Computed values

α-cristobalite SiO2(101) with 4.9 single silanols per nm², reaction O-Cu(hfac)* + HCOOH → O-Cu(O2CH)* + Hhfac (co-reactant's ligand exchange; following O-H* + Cu(hfac)2 → O-Cu(hfac)* + Hhfac; the grafted Cu is bonded to one O of the surface), 1.63 nm² cell | r2SCAN+rVV10 (remark: the saddle may be that of another motion) | ZPE shift of the forward reaction barrier, from the adsorbed state: 0.00 eV | zero-point vibrational energy (ZPVE) correction to the TS energy, relative to the separated reactants: 0.01 eV
2×1-reconstructed Ge(001), otherwise H-terminated, reaction PCl3(g) → PCl2* + Cl* (dissociative adsorption) at the two atoms of one dimer (bare Ge and bare Ge), 2.56 nm² cell | r2SCAN+rVV10 | ZPE shift of the forward reaction barrier, from the adsorbed state: -0.03 eV | zero-point vibrational energy (ZPVE) correction to the TS energy, relative to the separated reactants: 0.00 eV | ΔZPE_ads before reaction: 0.03 eV | zero-point correction to ΔE_rxn, from the separated reactants to the product: 0.03 eV
hydrogen-terminated Si(001)-2×1 surface, reaction SiCl4(g) + H* → SiCl3* + HCl(g) (exchange with a surface group; the two bonds swap partners) at a surface Si atom, 2.36 nm² cell | r2SCAN+rVV10 | ZPE shift of the forward reaction barrier, from the adsorbed state: -0.07 eV | zero-point vibrational energy (ZPVE) correction to the TS energy, relative to the separated reactants: -0.06 eV | ΔZPE_ads before reaction: 0.01 eV | zero-point energy correction to the reaction energy from the separated reactants to the separated products: -0.05 eV